Calculated properties

* FeRhCoSi (F-43m), under uniaxial strain of -1% in the [001] direction: HSE12s net magnetic moment 1.50 μB/atom
* FrFeF6 (R-3m): HSE net magnetic moment 0.38 μB/atom
* rock-salt chromium monocarbide: SOGGA net magnetic moment 0.34 μB/atom
* Ni2Bi (Fd-3m): HSE net magnetic moment 0.32 μB/atom
* Co4Zn (I4/m): r²SCAN net magnetic moment 1.39 μB/atom
* Ti4Co3Cu (Pmmm), +3% shear strain between [100] and [010]: LDA net magnetic moment 0.00 μB/atom
* Co2GaGe (Fm-3m), +4.5% (001) biaxial strain, out-of-plane dimension fixed: GGA-PBEsol net magnetic moment 0.31 μB/atom
* Co2CuAl (Fm-3m), on the lattice of Rh2CuAl: WC net magnetic moment 0.37 μB/atom
* Hf2ZrTa3Fe6 (Cmmm): PBEsol+SOC net magnetic moment 0.25 μB/atom
* SrLaCo2N2 (P-4m2), on the lattice of SrLaRh2N2: TPSS net magnetic moment 0.50 μB/atom
* Ta6Cr2FeCo3 (Immm): HSE net magnetic moment 0.45 μB/atom
* AcCuF6 (C2/m), under 2.5 GPa pressure: GGA-PBEsol net magnetic moment 0.00 μB/atom
* CrCuTe4 (P2/m), lattice parameters set to CrAuTe4 values: PBEsol+SOC net magnetic moment 0.48 μB/atom
* D03 trimanganese silicide, under uniaxial strain of -2.4% in the [001] direction: AM05+SOC (remark: doubtful) net magnetic moment 0.29 μB/atom
* dicobalt silicide (Fm-3m), -1% equibiaxial strain in (001): WC net magnetic moment 0.10 μB/atom
* SrMnGe (P4/nmm), +2% uniaxial strain along [001]: GGA-PBEsol net magnetic moment 0.73 μB/atom
* MoVFeAl (P4mm): r²SCAN (remark: doubtful) net magnetic moment 0.73 μB/atom
* VW3Se7Te (P3m1): mBEEF net magnetic moment 0.09 μB/atom
* paramontroseite vanadium dioxide (Pnma), -1.2% equibiaxial strain in (010): HSE12s net magnetic moment 0.33 μB/atom
* SrCuO6I (P312), under uniaxial strain of +1.5% in the [1-100] direction, other dimensions fixed: r²SCAN+D4 net magnetic moment 0.22 μB/atom
* Sc2CrN3 (C2/m): PBEsol+SOC net magnetic moment 0.00 μB/atom
* VN2F4 (P-1): vdW-DF2 net magnetic moment 0.14 μB/atom
* Mn2RhB2 (Cmmm): HSE net magnetic moment 1.57 μB/atom
* TiWS2Te2 (P-6m2), under uniaxial strain of -2% in the [11-20] direction: r²SCAN (remark: doubtful: the cells may be in different spin or electronic states, so their differences needn't come from the stated change) net magnetic moment 0.02 μB/atom